Formula  System  Theory  Remark  Result
SiMe3Cl adsorbed on hydroxylated β-Ga2O3(010), with 5.8 terminal OH and 5.8 bridging OH per nm²  coverage 0.73 per nm², intact  r2SCAN+rVV10  not checked against measurements; at best metastable, as a reacted form is lower in r2SCAN+rVV10  adsorption energy E_ads (negative = exothermic) -0.69 eV
Ta(NtBu)(NEt2)3 adsorbed on bare Cu2O(111)  coverage 0.81 per nm², intact  rev-vdW-DF2//r2SCAN+rVV10  not checked against measurements; the surface is metastable, as it has a lower form  adsorption energy E_ads (negative = exothermic) -2.31 eV
AlMe3 adsorbed on amorphous HfO2 with 6.7 F per nm²  coverage 0.84 per nm², intact  r2SCAN+rVV10  not checked against measurements; one small patch, and a learned potential made the glass; counts from the monomer, though the vapour can be largely dimers; the surface is metastable, as it has a lower form  adsorption energy E_ads (negative = exothermic) -1.74 eV
SiMe3Cl adsorbed on hydroxylated α-Al2O3(0001), with 15.3 bridging OH per nm²  coverage 0.73 per nm², intact  HSE06-D3//r2SCAN+rVV10  not checked against measurements  adsorption energy E_ads (negative = exothermic) -0.64 eV
SiF4(ads) on Si0.5Ge0.5(100)-(2×1)-Cl, with two Cl per dimer, one on each atom  coverage 0.82 per nm², intact  rev-vdW-DF2//r2SCAN+rVV10  not checked against measurements; one random arrangement of the alloy  adsorption energy E_ads (negative = exothermic) -0.14 eV
HfCl4 adsorbed on Ge(100)-(2×1), with one SH and one H on each dimer, and every SH on the same side of the row  coverage 0.78 per nm², intact  HSE06-D3//r2SCAN+rVV10  not checked against measurements  adsorption energy E_ads (negative = exothermic) -1.11 eV
RuO4 adsorbed on the clean AlN(10-10) surface  coverage 1.08 per nm², intact  rev-vdW-DF2//r2SCAN+rVV10  not checked against measurements; partly dissociated, with a bond stretched by over 18%; the gap nearly closes, so it's sensitive to the cell and method  adsorption energy E_ads (negative = exothermic) -3.60 eV
GeH4 adsorbed on hydroxylated anatase TiO2(001), with 4.7 terminal OH per nm²  coverage 0.78 per nm², intact  r2SCAN+rVV10  not checked against measurements; the real surface's reconstruction is left out  adsorption energy E_ads (negative = exothermic) -0.26 eV
NH2 adsorbed on the clean RuAl(110) surface  coverage 1.00 per nm², intact  vdW-DF2  the same calculation in r2SCAN+rVV10 missed its lab check  adsorption energy E_ads (negative = exothermic) -2.61 eV
adsorbed HF on a bare monoclinic WO3 (001) surface  coverage 0.92 per nm², intact  HSE06-D3//r2SCAN+rVV10  not checked against measurements  adsorption energy E_ads (negative = exothermic) -0.54 eV
atomic F adsorbed on α-cristobalite SiO2(101) with 4.9 OCH3 per nm²  coverage 0.61 per nm²  HSE06-D3//r2SCAN+rVV10  not checked against measurements; distant slab atoms move, so it may depend on the cell's size; at best metastable, as a reacted form is lower in r2SCAN+rVV10  adsorption energy E_ads (negative = exothermic) -1.00 eV; E_ads (vs. ½ F2) -0.23 eV
TMA/GaN(10-10) (clean surface)  coverage 1.01 per nm², intact  ωB97M-V//r2SCAN+rVV10  not checked against measurements; partly dissociated, with a bond stretched by over 18%; counts from the monomer, though the vapour can be largely dimers; at best metastable, as a reacted form is lower in r2SCAN+rVV10  adsorption energy E_ads (negative = exothermic) -2.50 eV